{"compound": "KAlRu₂O₆", "space_group": "Imm2, #44", "system": "biaxial ε∥ = +0.5%, (001) plane", "method": "WC", "remark": "doubtful: the average over energy may be far from the value at the Fermi level itself, and can even change the other way", "density of states within about 0.2 eV of the Fermi level [states/eV per atom]": 0.611}
{"compound": "hcp yttrium", "method": "DFT (PBEsol)", "density of states within about 0.2 eV of the Fermi level [states/eV per atom]": 1.943, "mean Fermi velocity [10⁵ m/s]": 2.651}
{"compound": "AgGaOS", "space_group": "Pmm2", "system": "-3.6% biaxial strain in the (010) plane", "method": "DFT (PBE)", "density of states within about 0.2 eV of the Fermi level [states/eV per atom]": 0.121}
{"compound": "LiCdSn", "space_group": "P6₃/mmc, #194", "method": "WC", "remark": "doubtful", "density of states within about 0.2 eV of the Fermi level [states/eV per atom]": 0.376}
{"compound": "W₃Mn₃B₄", "space_group": "Amm2, #38", "system": "uniaxially strained by +3% along [001]", "method": "LAK", "density of states within about 0.2 eV of the Fermi level [states/eV per atom]": 0.300, "spin polarisation near the Fermi level [%]": 35.54, "largest spin moment on one atom [μB]": 2.792}
{"compound": "niobium monoxide (NbO)", "space_group": "Pm3̄m, #221", "system": "biaxial ε∥ = -2%, (001) plane", "method": "DFT (PBEsol)", "density of states within about 0.2 eV of the Fermi level [states/eV per atom]": 0.370, "energy relative to the unstrained cell [meV/atom]": 20.90, "mean in-plane stress, positive in tension [GPa]": -14.48}
{"compound": "Au₂In₃", "space_group": "C2/m, #12", "system": "external pressure of 0.5 GPa", "method": "DFT (r2SCAN)", "density of states within about 0.2 eV of the Fermi level [states/eV per atom]": 0.353}
{"compound": "BaLaCu2O6", "space_group": "P4/mmm", "method": "DFT (PBEsol)", "remark": "doubtful", "density of states within about 0.2 eV of the Fermi level [states/eV per atom]": 0.389}